First-principles data

With HSE06, we obtain for KCuSeO6 in P312 (at 12 GPa) a theoretical lowest direct bandgap of 1.830 eV.

With HSE06, we obtain for hexagonal O₂Sn in P6₂22 a theoretical lowest direct bandgap of 3.788 eV. Experiment gives O2Sn (P42/mnm) a band gap of 3.6 eV (n-type).

With PBE, we obtain for AlInGa2As4 in P-4m2 a theoretical lowest direct bandgap of 0.522 eV.

Calculations on orthorhombic Br₂Pb in Cmce (+1% biaxial strain in the (001) plane) with HSE06 yield a theoretical lowest direct bandgap of 3.317 eV. As measured, unstrained Br2Pb (Pnma) has a band gap of 4.23 eV (from exciton spectrum).